{"compound": "Si–O bond cleavage in Si(OH)2F-OSi(OH)3 (a cluster model of SiO2) by HF in aqueous solution", "system": "6 further explicit waters, etchant at 1 mol/L, an alternative to the lowest path found, associative path", "method": "r2SCAN-D4/SMD//B3LYP-D4", "remark": "this method missed its lab check", "Gibbs energy barrier at 25 °C (largest rise from the reactants or any minimum reached first) [kJ/mol]": 30.9}
{"compound": "non-crystalline In–Ga–Zn oxide with [In]:[Ga]:[Zn] = 1:1:2", "system": "O atom (bonded to 1 In, 1 Ga and 1 Zn; 2.73 Å from the defect) at an O vacancy (charge 0; the missing O was bonded to 1 Ga and 3 Zn; nearest metals Ga at 1.4 Å, Zn at 1.7 Å, Zn at 1.7 Å, Zn at 2.3 Å and Zn at 3.3 Å)", "method": "r2SCAN", "remark": "not checked against measurements; a learned potential made the glass; with the core hole its sign may differ", "initial-state O 1s binding-energy shift (relative to its element's mean in the defect-free film) [eV]": -0.40, "initial-state O 1s binding-energy shift (relative to the same atom without the defect) [eV]": -0.01}